Calculated properties

r2SCAN predicts that Ba2Pt4Zn5 (space group Fmmm) has a shortest Pt–Zn distance of 2.50 angstrom and a shortest Ba–Pt distance of 3.35 angstrom.

r2SCAN + SOC predicts that TlPbSbBr6 (space group P-31c) has a valence-band spin-splitting energy of 0.00 meV, a linear-in-k valence-band spin-splitting parameter of 0.00 eV Å, a conduction band spin-splitting energy of 0.00 meV and a conduction-band spin-splitting coefficient α of 0.00 eV Å.